First-principles data

formula; symmetry; system; method; remark; result
gallium nitride; -; Ga-on-N antisite (GaN), charge +3, spin 1/2, about Cs symmetry, nucleus: Ga with 3 N at 1.88 to 1.93 Å and 1 Ga at 2.38 Å, 2.38 Å from the atom with the most spin; DD-PBE0 on HSE06 geometries; this charge is never the stable one; "quadrupole coupling eQVzz/h of ⁶⁹Ga 52.9 MHz; net spin on the atom (in its Voronoi cell) 0.109 electrons"
β-Ga2O3; C2/m; Cr on Ga's site, charge +1, spin 1, on the Ga site with 6 O at a mean 2.00 Å, about Cs symmetry, nucleus: Ga with 4 O at 1.83 to 1.86 Å, 3.33 Å from the atom with the most spin, mean of 2 alike; PBEsol on HSE06 geometries; -; "quadrupole coupling eQVzz/h of ⁶⁹Ga 16.6 MHz; net spin on the atom (in its Voronoi cell) 0.006 electrons"
InGaZnO4; P2/m; Li on Zn's site, Ga and Zn ordered in rows, charge 0, spin 1/2, about C1 symmetry, nucleus: Ga with 5 O at 1.87 to 2.12 Å, 1.91 Å from the atom with the most spin; HSE06; the sign means little, as η is near 1; "quadrupole coupling eQVzz/h of ⁶⁹Ga -12.7 MHz; field-gradient asymmetry η 0.96"